DFT results

lanthanum iridium germanide (La2Ir3Ge) (R-3m); DFT (PBE); net magnetization: 0.0 μB/atom
Nb6HgIn (I4/mmm); r2SCAN meta-GGA; net magnetization: 0.0 μB/atom
intermetallic Y3ScZn4 (Im-3m); r2SCAN meta-GGA; net magnetization: 0.0 μB/atom
Pb4SeBr6 (Cm); r2SCAN+rVV10; net magnetization: 0.0 μB/atom
magnesium fluoride (MgF2) (Pa-3); r2SCAN meta-GGA; net magnetization: 0.0 μB/atom
InSbTe3 (P21/m); r2SCAN+rVV10; net magnetization: 0.0 μB/atom
thallium tin arsenide (TlSnAs) (R3m); r2SCAN+rVV10; net magnetization: 0.0 μB/atom
chromium oxyhydroxide (CrO(OH)) (Pmn21); r2SCAN+U; net magnetization: 0.0 μB/atom
lithium copper sulfide (LiCuS) (P4/nmm); r2SCAN meta-GGA; net magnetization: 0.0 μB/atom
intermetallic NbV2Sn (P42/mmc); r2SCAN+rVV10; net magnetization: 0.0 μB/atom
elpasolite Cs2NaLaCl6 (Fm-3m); r2SCAN+rVV10; net magnetization: 0.0 μB/atom
calcium indium germanide (Ca2InGe2) (P4/mbm); r2SCAN meta-GGA; net magnetization: 0.0 μB/atom
LiMgN4PSi (I-4); r2SCAN+rVV10; net magnetization: 0.0 μB/atom
TiO(SO4) (Cmc21); r2SCAN+D4; net magnetization: 0.0 μB/atom
potassium vanadium fluoride (K5V3F20) (P-1); r2SCAN+rVV10; net magnetization: 0.0 μB/atom
potassium palladium telluride (K6PdTe2) (P-62m); r2SCAN meta-GGA; net magnetization: 0.0 μB/atom
intermetallic Li5Ir2 (P4/mbm); r2SCAN+rVV10; net magnetization: 0.0 μB/atom
chromium aluminum silicide (Cr3AlSi5) (C2); r2SCAN meta-GGA; net magnetization: 0.1 μB/atom
barium nickel phosphide (BaNiP) (P63/mmc); r2SCAN+rVV10; net magnetization: 0.0 μB/atom
magnesium telluride (MgTe3) (Im-3m); r2SCAN meta-GGA; net magnetization: 0.0 μB/atom
sodium radium nickel germanide (NaRaNiGe) (Cmcm); r2SCAN meta-GGA; net magnetization: 0.0 μB/atom
wurtz-kesterite CZTS; r2SCAN meta-GGA; net magnetization: 0.0 μB/atom
ditantalum hydride (Ta2H) (Cm); rev-vdW-DF2; net magnetization: 0.0 μB/atom
Ti4In2CN (P-3m1); r2SCAN meta-GGA; net magnetization: 0.0 μB/atom
SrZnGe2O6 (Cm); HSE06 hybrid DFT; net magnetization: 0.0 μB/atom
Na3H(OH)2 (C2); r2SCAN meta-GGA; net magnetization: 0.0 μB/atom
EuCuCl4 (Fddd); r2SCAN+rVV10; net magnetization: 1.0 μB/atom
ClIn3Te4 (Cm); r2SCAN+rVV10; net magnetization: 0.0 μB/atom
PaCoC2 (Amm2); r2SCAN meta-GGA; net magnetization: 0.0 μB/atom
YSc2SbTe2 (P63/mmc); r2SCAN meta-GGA; net magnetization: 0.0 μB/atom
InS2Sb (P1); r2SCAN meta-GGA; net magnetization: 0.0 μB/atom
HfTiSi4 (Amm2); r2SCAN meta-GGA; net magnetization: 0.0 μB/atom